DFT results

| crystal | functional | remark | surface reaction energy ΔE, each adsorbate in its own cell [eV] |
|---|---|---|---|
| reaction Ti(CH3NCH2)(N(CH3)2)3* → Ti(N(CH3)2)3* + CH3NCH2* on Al-terminated γ-TiAl(110) | optB88-vdW//rev-vdW-DF2 | this method puts whole depositions too far uphill | -0.79 |